A surface Mo atom (bonded to 10 Mo, and to Ti of the adsorbate; level with the adsorbate-free surface's top heavy atom) beside the adsorbed product of the step TiCl3* → TiCl2* + Cl* (earlier: TiCl4 dissociates at its bond to Cl) on Mo(110) (clean surface) (surface concentration Γ = 0.89 nm⁻²) was studied in PBEsol ΔSCF on r2SCAN+rVV10 geometries (remark: its lab check passed, but had no case like this; the product may have lower forms), where its Mo 3d5/2 binding energy (referenced to the Fermi level, calibrated to one measured line) equals 227.46 eV and its Mo 3d5/2 relative binding energy (substrate line set to zero) equals -0.44 eV.
P on Ti's site in anatase TiO2 (space group I41/amd) was studied in r2SCAN with HSE06 band edges + a hydrogenic model with r2SCAN's band mass (remark: the host's gap is unsure; this method missed its lab check), where its (+/0) defect level above the top of the valence band equals 3.63 eV and its (+/0) defect level below the bottom of the conduction band equals 0.00 eV.
Within TASK, an N vacancy near the Si3N4/Al0.25Ga0.75N interface, polar faces of Al0.25Ga0.75N (Al0.25Ga0.75N(000-1)/a-Si3N4, N face, interface 2, 2.3 Å into a-Si3N4, site coordinated by 3 Si) (remark: one site in one model; shallow levels aren't counted; includes a wider rearrangement of the stack; the defect moves or rebonds away from this site) is found to have a charge state with minimum formation energy at the Al0.25Ga0.75N VBM of 3 e and a stable charge state for the Fermi level at the Al0.25Ga0.75N conduction band minimum of -1 e.
A Ga atom (bonded to 4 O at 1.82 to 1.91 Å) in amorphous Ga-Zn oxide (Ga:Zn = 2:1) (defect-free, quenched sample 2) was studied in HSE06 on r2SCAN geometries (remark: such values missed their lab check; a learned potential made the glass), where its ⁷¹Ga C_Q equals 23.1 MHz.